First-principles data

Formula	Space group	Case	Functional	Remark	Directionally averaged hole effective mass (harmonic mean) [m0]
KLiMg3O4	Cm, no. 8	-	DFT (r2SCAN)	-	3.226
YNaPb2S4	P2/m, no. 10	-	WC	-	0.402
Pb2SnO4	I4/mmm	at 3 GPa	TASK	doubtful	0.725
Sr3Al3Si2SbO14	P321, no. 150	-	hybrid DFT (HSE06)	doubtful	5.303
C51H33Cl3O4S4	P1, no. 1	at 2 GPa	LMBJ	-	4.275
Hg4P6N12O	I-43m, no. 217	-	DFT (PBEsol)	-	2.307
C12H6N2O2S	P21/c, no. 14	at 6 GPa	r²SCAN+D4	-	1.862
Sr2BiNbO6	C2/m, no. 12	-	DFT (PBEsol)	-	0.457
chalcopyrite MgSiP2	I-42d, no. 122	-	DFT (r2SCAN)	-	0.370
C18H10Cl2O2S2	P-1, no. 2	-	rVV10	-	5.569
HgGaBr4	P-1, no. 2	-	r²SCAN+rVV10	-	1.167
ordered Rb0.5Li0.5AgTe	P-3m1, no. 164	-	TASK	-	0.330
CdCN2	P63/mmc, no. 194	-	DFT (r2SCAN)	doubtful	0.745
alpha-N	Pa-3	+0.75% shear strain between [001] and [110]	rev-vdW-DF2	doubtful	7.398
CdI2	-	sheet	DFT-LDA	-	0.601
W2MoSe6	P-6m2, no. 187	+1.5% biaxial strain in the (0001) plane	SCAN	-	0.895
ordered KO4I0.5Br0.5	I-4m2, no. 119	-	DFT (PBEsol)	-	3.379
chalcopyrite LiGaTe2	-	-	rSCAN	-	0.376
MgAg2ZrSe4	I-4, no. 82	-	DFT (PBEsol)	-	1.026
C10H11NTe	P-1, no. 2	at 1 GPa	DFT-LDA	-	2.411
ordered AgZnAl0.5Ga0.5Te3	P1, no. 1	-	DFT (r2SCAN)	doubtful	0.632
delafossite AgInO2	-	-	DFT (PBEsol)	doubtful: the gap is so narrow that the bands may be inverted	1.088
Sr2SnF8	C2/m, no. 12	-	DFT (PBEsol)	doubtful	2.451
Be2BO3H	R-3c, no. 167	+1.5% biaxial strain in the (0001) plane	mTASK	-	1.729